Simulation summary

formula & theory & remark & 200 °C forward rate constant per site at unit coverages, log10(k/s⁻¹) & 300 °C forward rate constant per site at unit coverages, log10(k/s⁻¹) & 400 °C forward rate constant per site at unit coverages, log10(k/s⁻¹) & log₁₀(k_−1/s⁻¹), reverse step, per site with θ = 1 for each reacting adsorbate, T = 300 °C \\
\hline
*CH$_{3}$C(C)CH$_{2}$ + *O → *CH$_{3}$C(C)CH + *OH on Ru(0001) & harmonic transition-state theory on rev-vdW-DF2 & this method missed its lab check on barriers & -1.3 & 1.2 & 3.0 & 4.8 \\
*N(CH$_{3}$)$_{2}$ + *O → *CH$_{3}$NCH$_{2}$ + *OH on Mo(110) & harmonic transition-state theory on RPBE//rev-vdW-DF2 & a lower path, on which other bonds change too, may exist & -1.6 & 0.8 & 2.6 & 4.5 \\